According to PBEsol, a neutral Nb vacancy defect (10-fold site) in Nb4Sn3 (I4/mmm) (periodic cell with 35 atoms) has a N(E) within ~0.4 eV of E_F of 0.597 states/eV per atom.
According to r2SCAN+D3(BJ), Zn at the Cu position in TiCu2Ga (Fm-3m) (1 in every 16 substituted) has a N(E) within ~0.4 eV of E_F of 0.409 states/eV per atom.
At the HSE06 level, F at the C position in MAX-phase V2GaC (1 in every 8 substituted) shows a N(E) within ~0.4 eV of E_F of 0.409 states/eV per atom.
At the vdW-DF3-opt2 level, TaMoCo5Al (Amm2) shows a N(E) within ~0.4 eV of E_F of 0.856 states/eV per atom.
At the r2SCAN level, Tl2VF6 (Fm-3m) shows a N(E) within ~0.4 eV of E_F of 0.462 states/eV per atom, a spin polarisation of the electronic states near the Fermi level of 100 % and a maximum local spin moment of 1.020 Bohr magnetons.
At the TASK level, W substituting for Ti in TiMn3Ir2Al2 (P-4m2) (1 in 4) (remark: doubtful) shows a N(E) within ~0.4 eV of E_F of 0.566 states/eV per atom, a spin polarisation of the electronic states near the Fermi level of -28.04 %, a total magnetization of the cell of 43.98 Bohr magnetons and a maximum local spin moment of 3.797 Bohr magnetons.
At the r2SCAN level, Ga at the Si position (5-fold site) in Ca2Pd4SnSi3 (P-4m2) (1 in every 12 substituted) shows a N(E) within ~0.4 eV of E_F of 0.444 states/eV per atom.
According to optPBE-vdW, Sc at the Ti position in Mg2TiPd9 (P4/mmm) (1 in every 4 substituted) has a N(E) within ~0.4 eV of E_F of 0.862 states/eV per atom.
According to HISS, VNi2Ga (I4/mmm) (remark: doubtful: it relaxed to a cell whose proportions differ from the given one's by over 8%) has a N(E) within ~0.4 eV of E_F of 0.453 states/eV per atom.
At the HSE06 level, Ga at the Ge position (6-fold site) in HfGe2 (hafnium digermanide) (C2/c) (1 in every 20 substituted) shows a N(E) within ~0.4 eV of E_F of 0.201 states/eV per atom.
At the HSE06+D3(BJ) level, V substituting for Mo in W2TiMoS8 (P3m1) (1 in 4) shows a N(E) within ~0.4 eV of E_F of 0.116 states/eV per atom.
According to rVV10, Sb at the Sn position (site 4 of 4) in Sn4S6SeTe (P3m1) (1 in every 16 substituted) has a N(E) within ~0.4 eV of E_F of 0.223 states/eV per atom.
At the PBEsol level, SrRuIrO6 (P312) shows a N(E) within ~0.4 eV of E_F of 0.581 states/eV per atom, a spin polarisation of the electronic states near the Fermi level of 13.02 % and a maximum local spin moment of 0.668 Bohr magnetons.
At the r2SCAN+D3(BJ) level, I at the Te position (next to 1 Mo and 2 Ta) in TaMo3Se6Te2 (P1) (1 in every 4 substituted) shows a N(E) within ~0.4 eV of E_F of 0.215 states/eV per atom.
According to v2-sregTM, Sr3MgO (Pm-3m) has a N(E) within ~0.4 eV of E_F of 0.717 states/eV per atom.
At the BEEF-vdW level, Sc at the Y position in LaY2Ir7Cu2 (C2/m) (1 in every 6 substituted) shows a N(E) within ~0.4 eV of E_F of 0.735 states/eV per atom.